Within r²SCAN+rVV10, CsIn5Br6 in C2/m is found to have a calculated smallest direct band-gap energy Eg,dir of 1.83 eV. FeN2F2 in C2/m was studied in r²SCAN+rVV10, where its total magnetic moment per atom equals 0.00 μB per atom. Within r²SCAN+U, BaCoP₂O₇ in P-1 is found to have a 11 component of the elastic stiffness tensor in Voigt notation of 179 GPa, a 12 component of the elastic stiffness tensor in Voigt notation of 38.1 GPa, a 13 component of the elastic stiffness tensor in Voigt notation of 46.7 GPa, a 22 component of the elastic stiffness tensor in Voigt notation of 67.7 GPa, a 23 component of the elastic stiffness tensor in Voigt notation of 28.4 GPa and a 33 component of the elastic stiffness tensor in Voigt notation of 139 GPa. Within r²SCAN+rVV10, WMo₃Se₂S₆ in P3m1 is found to have a K/μ of 1.44, a longitudinal elastic wave velocity (vl) of 4.24 km/s, a transverse speed of sound of 2.55 km/s, a Debye-averaged speed of sound of 2.82 km/s, a θD of 316 K and a lower limit of lattice thermal conductivity of 0.74 W/mK. V₅Ru₆Si in P2/m was studied in r2SCAN, where its vanadium 3d density of states at the Fermi energy per eV per vanadium atom equals 0.84, its ruthenium 4d density of states at the Fermi energy per eV per ruthenium atom equals 0.43 and its silicon 3p density of states at the Fermi energy per eV per silicon atom equals 0.16. Within r2SCAN, Nb₂MnRh₉ in P4/mmm (remark: metallic, and in good metals electrons carry most of the heat) is found to have a K/μ of 1.76, a longitudinal elastic wave velocity (vl) of 6.22 km/s, a transverse speed of sound of 3.54 km/s, a Debye-averaged speed of sound of 3.93 km/s, a θD of 483 K and a lower limit of lattice thermal conductivity of 1.3 W/mK. Ga₄SnSe₇ in Pc was studied in r²SCAN+rVV10, where its occupation n_4p per Se atom equals 4.4 and its VBM-referenced center of mass of the occupied Se 4p partial DOS equals -2.34 eV. SrSn2Te4 in Cmcm was studied in r²SCAN+rVV10, where its occupied Te 5p band centre relative to EF equals -2.57 eV. Ca₂Pd₃Ge in R-3m was studied in r2SCAN, where its NN Pd–Ge separation equals 2.62 angstrom and its NN Ca–Pd separation equals 3.01 angstrom. Er₃Pd₈Sb₄ in Fm-3m was studied in r2SCAN, where its mean Bader basin volume V_Bader of Er equals 15.4 Å3, its mean Bader basin volume V_Bader of Pd equals 18.6 Å3 and its mean Bader basin volume V_Bader of Sb equals 22.0 Å3. RbVBr3 in P63cm was studied in r²SCAN+U+rVV10, where its spacing between the uppermost valence band and the next one of like spin equals 0.00 eV. Within r2SCAN, Ba₃Sc₄O₉ in R-3 is found to have an electron effective mass for density of states calculations of 5.4 m₀, an effective conduction band density of states (300 K) of 3.2e+20 per cm³, a ΔE to next CB of 0.31 eV, a valence-band hole effective mass of 1.8 m₀, a density of states effective mass of holes of 1.8 m₀ and a VB effective density of states at 300 K of 6.3e+19 per cm³. Within r²SCAN+rVV10, AgCuZnGeTe4 in I-4 is found to have a Ge NQCC (absolute value) of 3.66 MHz, a highest NQR transition frequency for Ge of 0.610 MHz, a main component Vzz of the EFG tensor at Te of 45.3 ×10²¹ V/m² and a tellurium electric field gradient (EFG) asymmetry parameter of 0.45. ZnIn₁₂Bi₃ in P4/mmm was studied in r2SCAN, where its mean Bader basin volume V_Bader of Zn equals 20.8 Å3, its mean Bader basin volume V_Bader of In equals 26.4 Å3 and its mean Bader basin volume V_Bader of Bi equals 33.1 Å3. YRu₂BC in Cmcm was studied in r2SCAN, where its density equals 7.84 g/cm^3. Within r²SCAN+rVV10, C₃H₅NO₃ in P2₁/c is found to have a shear modulus of 11.4 GPa, a Young's modulus of elasticity of 28.9 GPa, a Poisson's coefficient ν of 0.26, a density of 1.69 g/cm^3, a bulk modulus B of 17.2 GPa and an elastic anisotropy index Aᵁ of 5.2.